Simulation summary

| Compound | Symmetry | Functional | Result |
|---|---|---|---|
| MnPd$_{2}$Pt$_{5}$ | I4/mmm | DFT-r2SCAN | elastic stiffness constant C$_{11}$ 296 GPa; elastic stiffness constant C$_{12}$ 206 GPa; elastic stiffness constant C$_{13}$ 180 GPa; elastic stiffness constant C$_{33}$ 295 GPa; elastic stiffness constant C$_{44}$ 92.0 GPa; elastic stiffness constant C$_{66}$ 110 GPa |
| Ti$_{4}$ZnIn$_{3}$ | P4/mmm | DFT-r2SCAN | bulk modulus −V(∂P/∂V) 102 GPa |